{"compound": "low-density amorphous InGaZnO4 (5.24 g/cm³)", "system": "In atom (bonded to 6 O; 3.51 Å from the defect) at interstitial H (charge +1; as a hydroxyl; nearest metals Ga at 2.3 Å, Zn at 2.6 Å, Zn at 2.8 Å, Ga at 3.3 Å and In at 3.5 Å)", "method": "r2SCAN", "remark": "not checked against measurements; a learned potential made the glass; without the cell's charged background, about 0.2 eV higher per unit of positive charge; with the core hole its sign may differ", "initial-state In 1s binding-energy shift (relative to its element's mean in the defect-free film) [eV]": 0.06, "initial-state In 1s binding-energy shift (relative to the same atom without the defect) [eV]": 0.28}